We ran r²SCAN+rVV10 on B2SO6 (P21/c) and found that its volume is 10.8 Å^3/atom.
When the ordered NiGe0.75Si0.25(001) surface (P21/m, No. 11) (no spin) is calculated with DFT-r2SCAN, the WF is 4.54 eV.
When the Ba2In2Pd3PtTl2(100) surface (Pm, No. 6) is calculated with DFT-r2SCAN, the surface energy σ is 0.66 J m-2.
When chalcopyrite InLiSe2 is calculated with HSE06+D3, the theoretical bandgap is 2.72 eV. As measured, InLiSe2 (orthorhombic, Pna21) has a band gap of 2.86 eV (direct).
When Ni4Zn3Ge (Im-3m) is calculated with a learned potential, on a structure that the potential relaxed and DFT didn't, the MLIP-relaxed volume (no DFT relaxation) is 11.80 Å^3/atom, the formation energy from a machine-learning potential on its own relaxed structure without DFT relaxation is -0.300 eV/atom and the MLIP energy above competing phases (MLIP-relaxed structure, no DFT relaxation) is 10 meV atom⁻¹.
When Ge23Hf7Nb42 (Pm, No. 6) is calculated with DFT-r2SCAN, the heat of formation is -0.42 eV/atom.
When Ce4Si3 (I-43d, No. 220) is calculated with r²SCAN+rVV10, the B0 is 44 GPa.
We ran DFT-r2SCAN on the C7Sc6Ta2(221) surface (C2/m, No. 12) and found that its surface energy σ is 1.44 J m-2.